Computed values

According to r²SCAN+U+rVV10, MnWBr4 (P1) has a density of 5.14 g/cm³. According to r²SCAN, LaMgSb (I4/mmm) has a density of 5.59 g/cm³, an energy above competing phases of 69 meV/atom and a states at Fermi level of 0.38 per eV per atom. Experimentally, Ag2FeSiS4 (monoclinic) has a density of 4.242 g/cm³ (single crystal, calculated from X-ray cell). According to r²SCAN, wurtz-kesterite Ag2FeSiS4 has a density of 4.26 g/cm³, an energy above competing phases of 4 meV/atom and a cohesive energy of 3.86 eV/atom. Experiment gives MnF2 (P42/mnm) a density of 3.98 g/cm³ (given as specific gravity) and a cohesive energy of 294 kcal/mol, or 4.25 eV per atom (total bonding energy per mole of formula units). According to r²SCAN+rVV10, rutile MnF2 (P42/mnm) has a density of 4.00 g/cm³, an energy above competing phases of -159 meV/atom and a cohesive energy of 4.65 eV/atom. In experiments on KPF6 (phase not stated), the density is 2.55 g/cm³ (298 K). According to r²SCAN+rVV10, rhombohedral potassium hexafluorophosphate (KPF6) (R-3, rhombohedral) has a density of 3.09 g/cm³, an energy above competing phases of -204 meV/atom and a cohesive energy of 4.29 eV/atom. At the r²SCAN+U level, monoclinic MgCo2MnO4 (P2, monoclinic) shows a density of 5.48 g/cm³ and an energy above competing phases of 14 meV/atom. At the r²SCAN level, TiNi2B2 (I4/mmm) shows a density of 6.62 g/cm³, an energy above competing phases of 103 meV/atom, a cohesive energy of 5.89 eV/atom and a states at Fermi level of 0.58 per eV per atom. According to r²SCAN+U, NaNdVO4 (P-421m) has a density of 5.36 g/cm³. At the r²SCAN+rVV10 level, K2CuMnCl6 (Pbam) shows a density of 2.96 g/cm³, an energy above competing phases of 0 meV/atom, a cohesive energy of 3.42 eV/atom and a states at Fermi level of 0.09 per eV per atom. At the r²SCAN level, Sr2TiVO6 (P4/mmm) shows a density of 5.28 g/cm³, an energy above competing phases of 5 meV/atom, a cohesive energy of 6.24 eV/atom and a states at Fermi level of 0.15 per eV per atom. According to r²SCAN, monoclinic Ag2Cr3NbS8 (C2, monoclinic) has a density of 4.43 g/cm³, an energy above competing phases of 12 meV/atom and a cohesive energy of 4.17 eV/atom. According to GGA-PBE, tetragonal LiSr4As2Te (I4/mcm, tetragonal) has a density of 4.04 g/cm³, an energy above competing phases of 136 meV/atom, a cohesive energy of 3.09 eV/atom and a states at Fermi level of 0.11 per eV per atom. At the r²SCAN+U level, triclinic FeNbCl6 (P1, triclinic) shows a density of 2.85 g/cm³ and an energy above competing phases of 30 meV/atom. According to r²SCAN+D4, YSb3Se6 (R3m) has a density of 5.57 g/cm³ and an energy above competing phases of 40 meV/atom. At the r²SCAN+rVV10 level, orthorhombic RbOH·H2O (Cmc21, orthorhombic) shows a density of 2.91 g/cm³, an energy above competing phases of 23 meV/atom and a cohesive energy of 3.56 eV/atom. At the r²SCAN+U level, triclinic Mn3ReO6 (P1, triclinic) shows a density of 6.54 g/cm³. At the r²SCAN level, NiCu3 (Pm-3m) shows a density of 9.30 g/cm³, an energy above competing phases of 32 meV/atom, a cohesive energy of 4.05 eV/atom and a states at Fermi level of 0.47 per eV per atom. According to GGA-PBE, orthorhombic Na3CuO2 (Ibam, orthorhombic) (treated as non-magnetic) has a density of 3.22 g/cm³ and a cohesive energy of 3.27 eV/atom. According to GGA-PBE, orthorhombic Ti3Be3Al (Cmcm, orthorhombic) has a density of 3.49 g/cm³, an energy above competing phases of 120 meV/atom, a cohesive energy of 4.49 eV/atom and a states at Fermi level of 1.04 per eV per atom. According to r²SCAN, orthorhombic Ba2TiGe2 (Ibam, orthorhombic) has a density of 4.78 g/cm³, an energy above competing phases of 65 meV/atom, a cohesive energy of 3.94 eV/atom and a states at Fermi level of 0.08 per eV per atom. According to r²SCAN, orthorhombic Zr2FeAl3 (Pmna, orthorhombic) has a density of 5.21 g/cm³, an energy above competing phases of -8 meV/atom, a cohesive energy of 4.99 eV/atom and a states at Fermi level of 0.68 per eV per atom. According to r²SCAN, trigonal Mg3Ta6O11 (P-3m1, trigonal) (treated as non-magnetic) has a density of 9.85 g/cm³ and a cohesive energy of 6.83 eV/atom. At the r²SCAN+rVV10 level, triclinic BeSc(SH)3S (P1, triclinic) shows a density of 2.12 g/cm³ and a cohesive energy of 3.90 eV/atom. According to HSE06, rhombohedral K2TlI (R-3m, rhombohedral) has a density of 3.77 g/cm³ and an energy above competing phases of 224 meV/atom.